rev-vdW-DF2 gives gamma-CuBr in F-43m (+1% biaxial strain in the (001) plane) an energy relative to the unstrained cell of 0.355 meV/atom and a mean in-plane stress, positive in tension of 0.276 GPa.
r2SCAN gives an ultrathin sheet of WSe2 an ionization energy of 5.33 eV.
HSE06 predicts that ZrSnS4 in P3m1, trigonal has a calculated band gap of 1.80 eV.
PBE+U predicts that Sr2NiTaO6 in Fm-3m, cubic has an energy of formation of -2.83 eV/atom.
PET-OMat-S (machine-learned potential) gives CoPdGeSi in P4mm, tetragonal (remark: without LO-TO splitting) a top optical phonon of 345 cm-1.
MACE-MPA-0 (machine-learned potential) gives Ca2AuInO4 in P4/mmm, tetragonal (remark: without LO-TO splitting) a top optical phonon of 529 cm-1.
PBEsol predicts that h-WO3 in P6/mmm, hexagonal (remark: doubtful: it includes the strain energy of another functional's geometry) has an energy of formation of -2.16 eV/atom. Experimentally, WO3 (P21/c) has a formation enthalpy of -843.5 kJ/mol, or -2.186 eV/atom.
PW91 gives Mg2SSe in P3m1, trigonal a volume of 24.9 Å³/atom.
PBEsol predicts that TiO2 in P6_222, hexagonal has an energy of formation of -3.01 eV/atom. When TiO2 (phase not stated) is measured, the formation enthalpy is -944.7 kJ/mol (298 K).
PBEsol gives Ta2NS in Amm2, orthorhombic a lattice constant a of 5.936 Å, a lattice constant b of 9.160 Å, a lattice constant c of 6.074 Å, a density of 12.31 g/cm³, a mean distance to the nearest neighbour of 2.160 Å and a shortest distance from N to its first shell of neighbours of 1.978 Å.
PBEsol predicts that HfMo2VO8 in P-4m2, tetragonal (remark: doubtful) has an energy of formation of -2.43 eV/atom.
MS2 predicts that Mg3HgSe2Te2 in Pmmm, orthorhombic (remark: doubtful) has a density of states within about 0.2 eV of the Fermi level of 0.139 states/eV per atom.
PBEsol gives InGaSb2 in P3m1, trigonal (-3% (10-10) biaxial strain) a lowest optical phonon at the zone centre (negative if imaginary) of 20.68 cm⁻¹.
SCAN gives BaCO3 in Pnma, orthorhombic a mean electron mass of 0.57 m_e.
PBE gives rock-salt AlN (at 6 GPa) a hole mass (harmonic mean over directions) of 0.657 m_e.
PBEsol gives ZrTiS4 in P-4m2 a calculated band gap of 0.19 eV.
LDA gives KFeSe2 in C2/c (-1.5% biaxial strain in the (001) plane) a calculated smallest direct gap of 0.508 eV.
AM05 predicts that BaHfO2S in P4/mmm, tetragonal (with the lattice vectors of PbHfO2S) has a calculated smallest direct gap of 2.468 eV.
r²SCAN+rVV10 gives CaSrTi2O6 in Pmm2, orthorhombic (with the lattice vectors of CaSrHf2O6) (remark: doubtful) a mean electron mass of 0.90 m_e.
PBE gives elpasolite (K2NaAlF6) (+1.5% (111) biaxial strain) (remark: doubtful) a hole mass (harmonic mean over directions) of 4.117 m_e.
PBE gives Cd2AsCl in P3m1 a shear modulus (Hill average) of 6.36 GPa, a Young's modulus (Hill average) of 17.46 GPa, an elastic constant C11 of 49.23 GPa, an elastic constant C12 of 38.51 GPa, an elastic constant C13 of 10.44 GPa and an elastic constant C33 of 21.46 GPa.
GW (G0W0@PBE) predicts that cubic SrTiO3 in Pm-3m has a calculated band gap of 3.42 eV. Experimentally, SrTiO3 (Pm-3m) has a band gap of 3.2 eV (bulk).
GLLB-SC gives SiGe in C2/m, monoclinic (+1.5% (100) biaxial strain) (remark: doubtful) a mean electron mass of 0.12 m_e.
LDA gives NbP in Fm-3m, cubic a density of states within about 0.2 eV of the Fermi level of 0.706 states/eV per atom.
PBE gives BaZn4Si3 in P4/mmm, tetragonal a bulk modulus of 65 GPa.
PBEsol predicts that Nb5Ti3N8 in P2/m, monoclinic (-3% [010] uniaxial strain, lateral dimensions fixed) (remark: doubtful: the average over energy may be far from the value at the Fermi level itself, and can even change the other way) has a density of states within about 0.4 eV of the Fermi level of 0.431 states/eV per atom.
SevenNet-l3i5 (machine-learned potential) predicts that SrPbSn2O6 in I-42m, tetragonal (remark: without LO-TO splitting) has a top optical phonon of 697 cm-1.
r2SCAN predicts that NaLiHg in P-6m2, hexagonal has a calculated band gap of 0.00 eV.
PBE predicts that LuPb2AsO6 in P4/mmm, tetragonal (at 15 GPa) has a calculated band gap of 0.00 eV.
PET-OMat-S (machine-learned potential) gives Ta3Nb2VN6 in Pm a shear modulus (Hill average) of 216.7 GPa and a Young's modulus (Hill average) of 533.0 GPa.
PBE gives AlCu in R-3m, rhombohedral (-0.5% (10-10) biaxial strain) (remark: doubtful) a mean Fermi velocity of 7.741 10⁵ m/s.
r2SCAN predicts that In5AlAs6 in P-4m2 (at 6 GPa) has a volume of 25.3 Å³/atom.